hydroxyl-covered monoclinic ZrO2(-111) with a bridging OH density of 4.5 × 10¹⁴ cm⁻², intact adsorbed MeCHO, coverage 0.75 × 10¹⁴ cm⁻² by r2SCAN on r2SCAN+rVV10 geometries (remark: a bond of the surface opens) → vacuum level with the adsorbate relative to that of the adsorbate-free surface -0.19 eV
(-111) face of monoclinic-phase HfO2 hydroxylated to 2.3 terminal and 2.3 bridging OH nm⁻² with 2.3 coadsorbed H2O nm⁻², intact adsorbed MoF6, coverage 0.76 × 10¹⁴ cm⁻² by r2SCAN on r2SCAN+rVV10 geometries (remark: a bond of the surface opens) → vacuum level with the adsorbate relative to that of the adsorbate-free surface 0.64 eV